{"formula": "GaCoY", "sg": "Pnma", "case": "(101) surface plane", "xc": "r2SCAN", "surface energy σ [J/m^2]": 1.15}
{"formula": "Cu2NaAsS4", "sg": "I-42m", "case": "(001) surface plane", "xc": "r2SCAN+rVV10", "surface energy σ [J/m^2]": 0.49}
{"formula": "SnFe2Sc", "sg": "I4/mmm", "case": "(100) surface plane", "xc": "r2SCAN", "remark": "perhaps lowered by a distortion", "surface energy σ [J/m^2]": 1.10}
{"formula": "Ga2V2Ti4Ge4C3", "sg": "Cmc21", "case": "(010) surface plane", "xc": "r2SCAN", "surface energy σ [J/m^2]": 1.52}
{"formula": "In5Pt3MgTe", "sg": "Fmm2", "case": "(131) surface plane", "xc": "PBEsol", "surface energy σ [J/m^2]": 0.82}
{"formula": "WTa2C3", "sg": "P63mc", "case": "(10-11) surface plane", "xc": "r2SCAN", "surface energy σ [J/m^2]": 3.07}
{"formula": "Al2GaTa", "sg": "I-4m2", "case": "(110) surface plane", "xc": "r2SCAN", "surface energy σ [J/m^2]": 1.79}
{"formula": "InAl4N5", "sg": "P21", "case": "(10-1) surface", "xc": "r2SCAN", "surface energy σ [J/m^2]": 2.20}
{"formula": "Mo3ZrN6", "sg": "Pmn21", "case": "(021) surface plane", "xc": "r2SCAN", "surface energy σ [J/m^2]": 2.40}
{"formula": "CdCu4Tb", "sg": "F-43m", "case": "(100) surface plane", "xc": "r2SCAN", "surface energy σ [J/m^2]": 1.56}
{"formula": "MgAg3", "sg": "I4/mmm", "case": "(100) surface", "xc": "r2SCAN", "surface energy σ [J/m^2]": 1.02}
{"formula": "Nb2ZrCl6", "sg": "P-1", "case": "(001) surface plane", "xc": "r2SCAN+rVV10", "surface energy σ [J/m^2]": 0.21}
{"formula": "Cu2ZnGeO4", "sg": "P2/c", "case": "(010) surface", "xc": "r2SCAN", "surface energy σ [J/m^2]": 0.87}
{"formula": "Bi2Ac3", "sg": "R-3m", "case": "(01-15) surface plane", "xc": "optB86b-vdW", "surface energy σ [J/m^2]": 0.57}
{"formula": "TeO2", "sg": "P41212", "case": "(103) surface", "xc": "r2SCAN+rVV10", "surface energy σ [J/m^2]": 0.50}
{"formula": "BeMg15O16", "sg": "F-43m", "case": "(331) surface plane", "xc": "r2SCAN", "remark": "perhaps lowered by a distortion", "surface energy σ [J/m^2]": 0.51}
{"formula": "geikielite (magnesium titanate)", "case": "(0001) surface plane", "xc": "r2SCAN", "surface energy σ [J/m^2]": 1.21}
{"formula": "MnSn5O12", "sg": "Pmmm", "case": "(010) surface", "xc": "r2SCAN+rVV10", "surface energy σ [J/m^2]": 1.57}
{"formula": "Sm2O2(CO3)", "sg": "C2/c", "case": "(001) surface", "xc": "r2SCAN", "surface energy σ [J/m^2]": 1.06}
{"formula": "Cu2NiSrBa", "sg": "Cmcm", "case": "(010) surface plane, no spin", "xc": "r2SCAN", "surface energy σ [J/m^2]": 0.19}
{"formula": "W2Mn2SiB4", "sg": "Immm", "case": "(010) surface", "xc": "r2SCAN", "surface energy σ [J/m^2]": 1.04}
{"formula": "MgZn2-type Os2Zr", "case": "(10-13) surface plane", "xc": "r2SCAN", "surface energy σ [J/m^2]": 2.78}
{"formula": "D024 Pd3Hf", "case": "(20-21) surface plane", "xc": "r2SCAN", "surface energy σ [J/m^2]": 2.06}
{"formula": "InGaI4", "sg": "Pnna", "case": "(102) surface", "xc": "r2SCAN+rVV10", "surface energy σ [J/m^2]": 0.15}
{"formula": "wurtzite gallium nitride", "case": "(21-30) surface plane", "xc": "r2SCAN", "surface energy σ [J/m^2]": 1.96}
{"formula": "OsRe5Zr3", "sg": "R-3", "case": "(2-1-13) surface plane", "xc": "r2SCAN", "surface energy σ [J/m^2]": 3.00}
{"formula": "L21 Rh2MnHf", "case": "(331) surface plane", "xc": "r2SCAN", "surface energy σ [J/m^2]": 2.22}
{"formula": "Pd6Ca2B", "sg": "Fm-3m", "case": "(110) surface plane", "xc": "PBEsol", "surface energy σ [J/m^2]": 1.60}
{"formula": "WKO3", "sg": "Pn-3", "case": "(111) surface plane", "xc": "r2SCAN+rVV10", "surface energy σ [J/m^2]": 0.85}
{"formula": "SnGe5", "sg": "P-1", "case": "(2-10) surface", "xc": "r2SCAN+rVV10", "surface energy σ [J/m^2]": 1.12}
{"formula": "Al3GaAs4", "sg": "P-43m", "case": "(210) surface plane", "xc": "r2SCAN", "surface energy σ [J/m^2]": 1.01}
{"formula": "NiLa4BaS4", "sg": "Cmcm", "case": "(010) surface plane, no spin", "xc": "r2SCAN", "surface energy σ [J/m^2]": 0.32}